First-principles data

## α-cristobalite SiO2 (101) with silanol number α_OH = 4.9 nm⁻² (single silanols), C atom (in C4H11GaN2; bonded to 3 H and N; one of 3 alike) of the adsorbed product of the step O-Ga(NMe2)2* + H → O-Ga(NMe2)(NMeCH2)* + H2 (earlier: Ga(NMe2)3 monomer binds at O-H and loses NMe2 as HNMe2), coverage 0.61 per nm²
PBEsol ΔSCF on r2SCAN+rVV10 geometries results
remark: not checked against measurements; the product may have lower forms
core-level C 1s binding-energy shift (relative to C bonded to 3 H and N in gaseous Ga(NMe2)3): 0.43 eV

## bare β-Si3N4 (0001) surface, C atom (in C6H17N2Si; bonded to 3 H and N; C-N 1.50 Å; one of 3 alike) of reacted SiMe2(NMe2)2 (split into C6H17N2Si (on N and Si) and H (on N)), coverage 0.67 per nm²
HSE06 ΔSCF on r2SCAN+rVV10 geometries results
remark: not checked against measurements; the surface is metastable, as it has a lower form; other products may be lower
C 1s core-level binding energy minus that of C bonded to 3 H and one N in SiMe2(NMe2)2(g): 0.63 eV

## bare α-Al2O3(0001), C atom (bonded to 3 H and C; one of 2 alike) of intact adsorbed iPrOH, coverage 0.73 per nm²
PBEsol ΔSCF on r2SCAN+rVV10 geometries results
remark: not checked against measurements
C 1s chemical shift with respect to C bonded to 3 H and C in isopropyl alcohol vapor, averaged over 2 atoms: -0.27 eV

## fluorinated monoclinic HfO2(-111), with 18.3 F per nm², C atom (bonded to 3 H and N; one of 3 alike) of intact adsorbed NMe3, coverage 0.76 per nm²
HSE06 ΔSCF on r2SCAN+rVV10 geometries results
remark: not checked against measurements; the surface is metastable, as it has a lower form; a bond of the surface opens
core-level C 1s binding-energy shift (relative to C bonded to 3 H and N in gaseous NMe3): 0.84 eV

## Si(100)-(2×1):H,OH with one of each on every dimer and all OH along the same edge of the row, C atom (in C9H24HfN3; bonded to 3 H and N; one of 3 alike) of the adsorbed product of the step O-H* + Hf(NEtMe)4 → O-Hf(NEtMe)3* + HNEtMe, coverage 0.85 per nm²
r2SCAN ΔSCF on r2SCAN+rVV10 geometries results
remark: not checked against measurements; the surface is metastable, as it has a lower form; the product may have lower forms
core-level shift of C 1s, referenced to C bonded to 3 H and N in isolated Hf(NEtMe)4, mean of 4 such atoms: -0.29 eV
C 1s ΔE_i, initial-state part, relative to C bonded to 3 H and N in gaseous Hf(NEtMe)4, averaged over 4 such atoms: 0.52 eV
screening contribution to the C 1s CLS relative to gas-phase TEMAHf (C bonded to 3 H and N, averaged over 4 such atoms): -0.81 eV

## clean hexagonal 4H-SiC(11-20), C atom (bonded to 3 H and N; the higher in binding energy of 2 such) of intact adsorbed SiMe3(NMe2), coverage 0.93 per nm²
r2SCAN ΔSCF on r2SCAN+rVV10 geometries results
remark: not checked against measurements; at best metastable, as a reacted form is lower
XPS chemical shift of C 1s with respect to C bonded to 3 H and one N in gaseous (dimethylamino)trimethylsilane: 0.15 eV
initial-state shift ΔE_init(C 1s) relative to C bonded to 3 H and N in a free Me3SiNMe2 molecule: 1.88 eV
final-state (relaxation) part of the C 1s binding-energy shift vs C bound to 3 H and one N in gaseous (dimethylamino)trimethylsilane: -1.73 eV